With BEEF-vdW, we obtain for ordered GaSe0.5S0.5 in P3m1 a lowest optical-branch frequency at the BZ center (negative for an imaginary mode) of 12.01 1/cm.
With rVV10, we obtain for NbSn2PtTe8 in P2/m an average volume per atom of 30.9 A^3/atom.
Calculations on ordered Cd0.25Mg0.75S in R-3m with r²SCAN (remark: without LO-TO splitting) yield a top zone-centre optical mode of 383 1/cm.
With r²SCAN, we obtain for Ba2MgTe2Cl2 in I4/mmm a lowest optical-branch frequency at the BZ center (negative for an imaginary mode) of -44.59 1/cm, an orientationally averaged electronic relative permittivity εr,∞ of 4.248, a mean long-wavelength refractive index of 2.061 and a birefringence (ne − no) of -0.213.
Calculations on ZrIrGe in P-6m2 with PBEsol yield a B0 of 196 GPa.
With AM05, we obtain for Li3ClI2 in Imm2 a harmonic average of the effective mass of holes over crystal directions of 1.125 mₑ.
Calculations on ordered Sn0.125Si0.875 in Cm (+0.8% (001) biaxial strain) with PET-OMat-S (machine-learned potential) yield an average volume per atom of 22.3 A^3/atom.
With optB88-vdW, we obtain for Nb2VB4 in Immm a near-Fermi-level density of states (DOS, window half-width ≈ 0.2 eV) of 0.380 states/eV per atom.
With HSE06, we obtain for Tl4As3Bi in P-43m an average volume per atom of 32.9 A^3/atom.
Calculations on Hf2V3Rh in R-3m with SevenNet-l3i5 (machine-learned potential) yield a formation energy of -0.31 eV atom⁻¹.
With AK13, we obtain for Sr2Sn in Fm-3m (at 2 gigapascals) a theoretical smallest valence-to-conduction band gap at the same k-point of 1.415 eV.
Calculations on SrZnSO5 in C2/c with HISS yield an electron band mass of 0.41 mₑ.
With HSE06+D3(BJ), we obtain for HfTi2S6 in P-31m an average volume per atom of 19.0 A^3/atom.
With HSE06, we obtain for ordered Ga0.8Al0.2As in I-4m2 a lowest optical-branch frequency at the BZ center (negative for an imaginary mode) of 63.33 1/cm.
With EV93, we obtain for Fr3ScF6 in I4/m an orientationally averaged electronic relative permittivity εr,∞ of 2.366, a mean long-wavelength refractive index of 1.538 and a birefringence (ne − no) of 0.009.
Calculations on TaRu5 in Amm2 with AM05 yield a theoretical electronic band gap of 0.00 eV.
With PET-OMat-S (machine-learned potential), we obtain for tetrapalladium sulfide in P-421c (+3.6% [100] uniaxial strain, lateral dimensions fixed) a lowest optical-branch frequency at the BZ center (negative for an imaginary mode) of 34.24 1/cm.
With HSE06, we obtain for CaPd3B in P4mm a near-Fermi-level density of states (DOS, window half-width ≈ 0.2 eV) of 0.363 states/eV per atom, a Voigt–Reuss–Hill shear modulus of 23.43 GPa, an aggregate Young's modulus Y (VRH) of 66.22 GPa, a C11 of 174.5 GPa, a C12 of 91.30 GPa and a C13 of 110.7 GPa.
Calculations on In3Al4P7 in R3m with PET-OMat-S (machine-learned potential) yield a Voigt–Reuss–Hill shear modulus of 37.95 GPa, an aggregate Young's modulus Y (VRH) of 96.67 GPa, a C11 of 127.1 GPa, a C12 of 45.73 GPa, a C13 of 38.36 GPa and a C33 of 142.1 GPa.
Calculations on GaIn6N2As5 in R3m with r²SCAN yield an average volume per atom of 23.7 A^3/atom.
Calculations on GeSe2O6 in P21/c with r²SCAN+D3(BJ) yield a static εr of 7.5.
Calculations on L12 TiIr3 in Pm-3m with BEEF-vdW yield a formation energy of -0.71 eV atom⁻¹.
Calculations on chalcopyrite copper gallium sulfide (-1% [110] uniaxial strain) with HSE06 yield a theoretical smallest valence-to-conduction band gap at the same k-point of 2.166 eV, a ΔE vs. the undeformed cell of 0.606 meV/atom and a uniaxial stress σ (positive in tension) of -1.022 GPa. When unstrained CuGaS2 (chalcopyrite, I-42d) is measured, the band gap is 2.38 eV (298 K).
With SOGGA11, we obtain for ErPtSb in F-43m an average volume per atom of 24.1 A^3/atom.